Computed values

| Compound | Symmetry | Case | Functional | Remark | Formation enthalpy [eV] |
|---|---|---|---|---|---|
| SnPb3Se3Te | Amm2, no. 38 | neutral Te monovacancy, 32-atom supercell, elemental reference states | LDA | doubtful: it includes the strain energy of another functional's geometry | 2.5 |
| BiCa2As | P4/mmm, no. 123 | neutral Bi self-interstitial, 32-atom supercell, elemental reference states | LDA | doubtful: it includes the strain energy of another functional's geometry | 1.3 |
| Pt7ScCa2P3 | I-4m2, no. 119 | neutral Pt monovacancy (site 1 of 4), 26-atom supercell, elemental reference states | r²SCAN | - | 2.3 |
| AgCoTi4 | P4/mmm, no. 123 | neutral Ti monovacancy (13-fold site), 24-atom supercell, elemental reference states | r²SCAN | - | 3.4 |
| Sn3Ge2Si3 | P3m1, no. 156 | neutral Si monovacancy (site 3 of 3), 32-atom supercell, elemental reference states | PET-OMat-S (machine-learned potential) | - | -0.5 |
| CsCaI3 | R-3c | neutral I vacancy, 30-atom cell, from the pure elements | r²SCAN | - | 3.9 |
| CoSrAsO6 | P312, no. 149 | neutral Co self-interstitial, 27-atom supercell, elemental reference states | GGA-PBEsol | - | -3.5 |
| In3Ga4PAs6 | R3m | neutral As vacancy (site 6 of 6), 42-atom cell, from the pure elements | GGA-PBEsol | doubtful: it relaxed to a cell whose proportions differ from the given one's by over 8% | 2.0 |